First-principles data

GeSnO4 (Cmmm) was studied in HSE06@PBE, where its theoretical Eg equals 2.43 eV.

Within SevenNet-0 (machine-learned potential), a (010) slab of Zn2SiO4 (No. 55) (9.4 Å thick layer) is found to have a surface energy γ of 0.80 J m⁻².

HfNb2CN2 (P-3m1) was studied in PBE, where its enthalpy of formation equals -1.16 eV atom⁻¹.

Within r2SCAN, a (10-10) slab of α-quartz SiO2 (7.2 Å thick layer) is found to have an E_vac − E_VBM of 7.64 eV. As measured, SiO2 (amorphous) has an ionisation energy of 9.4 eV.

Within PBE, ordered SnZr0.5Ti0.5O3 (No. 99) is found to have a D_calc of 5.473 g/cm³, a ⟨dNN⟩ of 2.008 Å, an a of 5.576 Å, a lattice parameter c of 4.612 Å and a mean interatomic distance between tin and its 4 nearest neighbouring atoms of 2.410 Å.

CdCl2-type CoCl2 was studied in PBEsol, where its net magnetization equals 1.00 μ_B/atom.

Within rSCAN, a neutral Ta vacancy (site 1 of 3) in Ta3Al5 (P4/mmm) (32-atom cell, Ta-rich) (remark: doubtful: it includes the strain energy of another functional's geometry) is found to have an E_f of 2.14 eV.

Within PBEsol, a (001) slab of CoF2 (No. 136) (8.0 Å thick layer) is found to have a ⟨dNN⟩ of 1.929 Å, a film thickness t from the outermost nuclear positions of 6.363 Å and a minimum distance between any two atoms of 1.871 Å.

A sheet of FeAsTe3 was studied in PBE, where its net magnetization equals 0.15 μ_B/atom.

The (001) surface of rock-salt LuS (Fm-3m) (5.3 Å film) was studied in PBEsol, where its work function Φ equals 2.72 eV.

Within PBE, KNaSiAs2 (No. 5) is found to have an a of 9.306 Å, a lattice constant b of 12.89 Å, a lattice parameter c of 6.403 Å, a D_calc of 2.856 g/cm³, a ⟨dNN⟩ of 2.746 Å and a mean interatomic distance between silicon and its 4 nearest neighbouring atoms of 2.401 Å.

Within PBEsol, LuScGa2O6 (No. 164) (remark: doubtful: the cell and its end members may not have kept one structure) is found to have an alloy formation enthalpy from the P63/mmc parent compounds LuGaO3 and ScGaO3 of 7.070 meV per atom.

Within LDA, a (11-20) slab of Co2NiSi6 (No. 164) (5.7 Å thick layer) (remark: doubtful: it includes the strain energy of another functional's geometry) is found to have a surface energy γ of 2.09 J m⁻².

Within PBE, the (010) surface of VWSi4 (Cmmm) (15.6 Å film) (remark: doubtful: it includes the strain energy of another functional's geometry) is found to have a surface energy γ of 2.36 J m⁻².

Within HSE06@PBE, a 2D sheet of AuTlI4 (No. 14) (2-layer-thick film) is found to have an E_vac − E_VBM of 6.34 eV.

Within PBEsol, N_O in cubic ReO3 (No. 221) (1 out of 24) is found to have a ΔE_sub of 2.83 eV.

Within SCAN, Ta_Hf (next to 2 C and 4 N) in Hf4CN3 (No. 221) (1 out of 16) is found to have a DOS within ~0.4 eV of EF of 0.270 states/eV per atom.

A (110) film of HgSe (about 9 Å thick, with Te for the outermost Se) was studied in HSE06, where its electron affinity equals 4.04 eV.

Al_Ga (site 2 of 4) in ordered GaTe0.25Se0.75 (No. 156) (1 out of 16) was studied in LDA (remark: doubtful: it includes the strain energy of another functional's geometry), where its ΔE_sub equals -0.09 eV.

A 2D sheet of Mo3S4Se2 was studied in r²SCAN+D3(BJ)-ATM (remark: doubtful), where its electron affinity equals 4.50 eV.

S_As (site 2 of 2) in In3PAsSb (No. 156) (25% S-doped) was studied in PBE (remark: doubtful), where its total spin magnetic moment of the cell equals 0.171 Bohr magnetons and its largest local magnetic moment (spin contribution) equals 0.072 Bohr magnetons.

Within BLYP, a 2D sheet of Bi4Sb2Te3S6 (remark: doubtful: it includes the strain energy of another functional's geometry) is found to have a mixing enthalpy ΔH_mix with respect to Bi4Sb2Te9 and Bi4Sb2S9 in the same 2D structure of 35.05 meV per atom.

Cd substituting for Cu (site 2 of 2) in Cu2ZnSnS4 (I-4) (1 in 8) was studied in LDA, where its theoretical largest Eg near the Fermi energy equals 0.566 eV and its theoretical energy of the lowest unoccupied state relative to the highest occupied state equals 0.000 eV.

V_P[0] (site 2 of 2) in ordered InP0.5As0.25Sb0.25 (No. 160) (supercell size: 32 atoms) was studied in r2SCAN (remark: doubtful), where its total spin magnetic moment of the cell equals 0.343 Bohr magnetons and its largest local magnetic moment (spin contribution) equals 0.040 Bohr magnetons.